First-principles data

Task: estimate the r²SCAN result for an In atom (neighbours O at 2.10, 2.13, 2.16, 2.17 and 2.47 Å; nearest metal Ga at 2.96 Å; 2.15 Å from the defect) with the most spin in its sphere at an O vacancy with one H 2.9 Å away (charge 0; as H on metal; the missing O was bonded to 3 In and 1 Ga; the metals nearest to the vacant site are In at 1.8 Å, In at 2.2 Å, Ga at 2.2 Å, In at 3.4 Å and In at 3.6 Å) in InGaZnO4 in the amorphous state (remark: not checked against measurements; a learned potential made the glass; it may ionize in a larger cell; this method's Ga and In couplings were 30 to 70% too small in two measured radicals; the isotropic part lacks core polarization; this form is never the stable one in HSE06).
Answer: a_iso(¹¹⁵In) 1898 MHz, principal hyperfine parameter Aii of ¹¹⁵In (smallest in magnitude) 1845 MHz, middle eigenvalue of the In-115 hyperfine matrix (ordered by magnitude) 1852 MHz and principal ¹¹⁵In hyperfine coupling constant of greatest magnitude 1998 MHz